Calculated properties

(101) PdCoZnO4 surface (space group Imma, No. 74), Zn termination above 3 O, from the bulk band edges; HSE06; electron affinity 5.07 eV
(100) Ti2SrO5 surface (space group C2, No. 5), O termination above TiO, from the bulk band edges; HSE06; electron affinity 3.45 eV
(001) SnHgAg2Te2Se2 surface (space group C2, No. 5), half a plane of Hg termination above Te, from the bulk band edges; HSE06; electron affinity 4.99 eV
(100) Mn5O8 surface (space group C2/m, No. 12), Mn termination above 4 O, from the bulk band edges; HSE06; electron affinity 2.82 eV